Ba3AgAu3In2 in Cm by DFT (r2SCAN) => cell volume per atom 30 Å³/atom
stannite Cu2ZnSiTe4 in I-42m, Cr substituting for Zn, 1 in 4 by BEEF-vdW => M_tot per cell 3.997 μ_B, largest local magnetic moment (spin contribution) 3.729 μ_B